Computed values

Within LDA, an Al_Sn center (site 2 of 3) in YNb6Sn6 (No. 191) (16.7% Al-doped) is found to have a density of states within about 0.4 eV of the Fermi energy of 0.506 states/eV per atom.